Simulation summary

- Mg₃Au₂Zn₂ (Cmmm, no. 65): r2SCAN atomic volume 17 Å3/atom
- CuNbSe₃ (R3̄, no. 148): r2SCAN atomic volume 21 Å3/atom
- Ti₃Se₃S₂Te (Cm, no. 8): BEEF-vdW atomic volume 24 Å3/atom
- RuCo₄Rh₄ (Cm, no. 8): MACE-MPA-0 (machine-learned potential) atomic volume 13 Å3/atom